Crystal; Space group; Theory; Result
monoclinic In₂Mg₈Sb; C2/m, No. 12; DFT-r2SCAN; "second-order elastic constant C11 71.9 GPa; second-order elastic constant C12 28.3 GPa; second-order elastic constant C13 36.5 GPa; second-order elastic constant C22 70.3 GPa; second-order elastic constant C23 31.4 GPa; second-order elastic constant C33 68.0 GPa"
triclinic C₃₄H₂₄N₆O₁₀Zn₂; P1̄, No. 2; r2SCAN+rVV10; "second-order elastic constant C45 2.2 GPa; second-order elastic constant C46 -3.7 GPa; second-order elastic constant C56 -1.0 GPa"
CaCF; C2/m; DFT-r2SCAN; "second-order elastic constant C44 14.8 GPa; second-order elastic constant C55 52.9 GPa; second-order elastic constant C66 24.5 GPa; second-order elastic constant C15 -12.1 GPa; second-order elastic constant C25 -6.3 GPa; second-order elastic constant C35 -12.1 GPa"
triclinic PdBa₂H₂S₁₀O₃₄; P1̄, No. 2; DFT-r2SCAN; "second-order elastic constant C24 -5.7 GPa; second-order elastic constant C25 -2.8 GPa; second-order elastic constant C26 -10.8 GPa; second-order elastic constant C34 1.0 GPa; second-order elastic constant C35 -4.0 GPa; second-order elastic constant C36 -1.3 GPa"
Na5Dy4Si4O16F; I-4; DFT-r2SCAN; second-order elastic constant C16 -6.9 GPa
monoclinic Ga₂Au₃Pd₂; C2/m, No. 12; DFT-r2SCAN; "second-order elastic constant C44 57.0 GPa; second-order elastic constant C55 30.9 GPa; second-order elastic constant C66 27.8 GPa; second-order elastic constant C15 2.1 GPa; second-order elastic constant C25 -11.2 GPa; second-order elastic constant C35 -3.3 GPa"
monoclinic Nb₃O₇F; Cm, No. 8; DFT-r2SCAN; "second-order elastic constant C11 399 GPa; second-order elastic constant C12 159 GPa; second-order elastic constant C13 67.9 GPa; second-order elastic constant C22 383 GPa; second-order elastic constant C23 74.2 GPa; second-order elastic constant C33 274 GPa"
trigonal VNbBaO₆; P3, No. 143; DFT-r2SCAN; second-order elastic constant C15 19.6 GPa
monoclinic MgAg₂SrF₆; P2₁/c, No. 14; DFT-r2SCAN; "second-order elastic constant C44 23.3 GPa; second-order elastic constant C55 16.0 GPa; second-order elastic constant C66 28.5 GPa; second-order elastic constant C15 1.8 GPa; second-order elastic constant C25 7.1 GPa; second-order elastic constant C35 -8.4 GPa"
orthorhombic Ba₅P₂OSe; Cmc2₁, No. 36; r2SCAN+rVV10; "second-order elastic constant C44 11.3 GPa; second-order elastic constant C55 23.6 GPa; second-order elastic constant C66 17.0 GPa"
orthorhombic AuGeSe; Pca2₁, No. 29; DFT-r2SCAN; "second-order elastic constant C11 132 GPa; second-order elastic constant C12 61.7 GPa; second-order elastic constant C13 64.0 GPa; second-order elastic constant C22 123 GPa; second-order elastic constant C23 68.6 GPa; second-order elastic constant C33 114 GPa"
La2PdGe3; Imm2; DFT-r2SCAN; "second-order elastic constant C44 37.6 GPa; second-order elastic constant C55 40.4 GPa; second-order elastic constant C66 45.6 GPa"
orthorhombic In₂Sc₅Te₂; Cmce, No. 64; DFT-r2SCAN; "second-order elastic constant C44 36.2 GPa; second-order elastic constant C55 39.4 GPa; second-order elastic constant C66 29.3 GPa"
monoclinic C₄H₁₄Br₂N₂NiO₆; P2₁/c, No. 14; r2SCAN+U+rVV10; "second-order elastic constant C44 14.3 GPa; second-order elastic constant C55 11.7 GPa; second-order elastic constant C66 9.2 GPa; second-order elastic constant C15 -2.1 GPa; second-order elastic constant C25 3.7 GPa; second-order elastic constant C35 -1.6 GPa"
monoclinic Sc₆C₂O₃N; C2/m, No. 12; DFT-r2SCAN; "second-order elastic constant C44 130 GPa; second-order elastic constant C55 129 GPa; second-order elastic constant C66 144 GPa; second-order elastic constant C15 9.2 GPa; second-order elastic constant C25 -9.7 GPa; second-order elastic constant C35 0.0 GPa"
cubic NbRhSr₂O₆; Fm3̄m, No. 225; DFT-r2SCAN; "second-order elastic constant C11 366 GPa; second-order elastic constant C12 96.4 GPa; second-order elastic constant C44 72.5 GPa"
cubic VCuO₃; Im3̄, No. 204; DFT-r2SCAN; "second-order elastic constant C11 435 GPa; second-order elastic constant C12 146 GPa; second-order elastic constant C44 92.1 GPa"
hexagonal iridium(VI) oxide; P6₃22, No. 182; DFT-r2SCAN; "second-order elastic constant C11 306 GPa; second-order elastic constant C12 117 GPa; second-order elastic constant C13 150 GPa; second-order elastic constant C33 314 GPa; second-order elastic constant C44 187 GPa"
monoclinic ZnMg₂S₃; Cc, No. 9; DFT-r2SCAN; "second-order elastic constant C11 106 GPa; second-order elastic constant C12 49.0 GPa; second-order elastic constant C13 41.0 GPa; second-order elastic constant C22 106 GPa; second-order elastic constant C23 42.2 GPa; second-order elastic constant C33 112 GPa"
tetragonal Fe₉LaSi₄; I4/mcm, No. 140; DFT-r2SCAN; "second-order elastic constant C11 188 GPa; second-order elastic constant C12 75.5 GPa; second-order elastic constant C13 73.5 GPa; second-order elastic constant C33 220 GPa; second-order elastic constant C44 60.7 GPa; second-order elastic constant C66 74.7 GPa"
Sr2NbMoO6; P21/c; r2SCAN+U; "second-order elastic constant C11 264 GPa; second-order elastic constant C12 137 GPa; second-order elastic constant C13 112 GPa; second-order elastic constant C22 262 GPa; second-order elastic constant C23 95.2 GPa; second-order elastic constant C33 308 GPa"
orthorhombic Pd₂Ba₂Si; Fdd2, No. 43; DFT-r2SCAN; "second-order elastic constant C11 52.9 GPa; second-order elastic constant C12 51.2 GPa; second-order elastic constant C13 32.1 GPa; second-order elastic constant C22 87.9 GPa; second-order elastic constant C23 39.3 GPa; second-order elastic constant C33 71.8 GPa"
CuIn2F8; C2/m; DFT-r2SCAN; second-order elastic constant C46 -1.2 GPa
triclinic C₃₂H₂₆Mn₂N₄O₁₀; P1̄, No. 2; r2SCAN+rVV10; "second-order elastic constant C44 15.1 GPa; second-order elastic constant C55 5.9 GPa; second-order elastic constant C66 10.1 GPa; second-order elastic constant C14 4.5 GPa; second-order elastic constant C15 -1.4 GPa; second-order elastic constant C16 -4.1 GPa"